Computed values

We ran HSE06+D3 on the rubidium bismuth oxide RbBiO2 (space group C2/c) and found that its calculated minimum vertical gap between the valence and conduction bands is 2.96 eV, its bandgap calculated with spin–orbit coupling (SOC) is 2.92 eV, its calculated density is 6.80 g/cm3 and its energy relative to the most stable decomposition products is -27 meV per atom. We ran HSE06 on Ag2Ga2Te3S (space group C2) and found that its calculated minimum vertical gap between the valence and conduction bands is 1.44 eV.